substitutional O on the N site at the Σ5 (310)/[001] STGB of rock-salt TiN, solute swapped for a N atom 3.3 Å from the plane of the boundary, one per 0.57 nm² of boundary area; DFT (r2SCAN) (remark: not checked against measurements); solute segregation energy, referenced to a substitutional site in bulk TiN (negative values favour segregation): -0.42 eV